DFT results

formula & case & theory & remark & lower limit of log_10[R$_{uptake}$(Ru(0001))/R$_{uptake}$(InGaZnO$_4$)] at 250 °C & lower limit of log_10[R$_{uptake}$(Ru(0001))/R$_{uptake}$(InGaZnO$_4$)] at 350 °C & upper limit of the common logarithm of the uptake rate on Ru(0001) divided by that on InGaZnO$_4$, 250 °C & upper limit of the common logarithm of the uptake rate on Ru(0001) divided by that on InGaZnO$_4$, 350 °C \\
\hline
bare Ru(0001) surface relative to amorphous InGaZnO$_4$ with 6.9 OH nm⁻² & initial uptake of tricarbonyl(trimethylenemethane)ruthenium with no inhibitor, precursor at 10 Pa & transition-state theory on r2SCAN+rVV10 (no better than guessing on published processes) & this method missed its lab check on sticking probabilities; first steps on ideal surfaces, not a film's selectivity; one patch of a glass that a learned potential made; the limits are for a further step that takes 1 s or no time; the slab has a lower form; this approach missed its lab check on selectivity; uptake on InGaZnO4 may be too low; uptake on Ru(0001) may be too high & 8.3 & 7.7 & 11.3 & 10.6 \\